formula; space group; system; functional; remark; surface energy σ [J m⁻²]
(100)-oriented orthorhombic Au3 In1 surface; Pmmn; film thickness 7.1 Å; LDA; doubtful: it includes the strain energy of another functional's geometry; 1.02
Hg5STe4; Imm2; (100) surface, 4.5 Å film; PET-OMAD-S (machine-learned potential); -; 0.13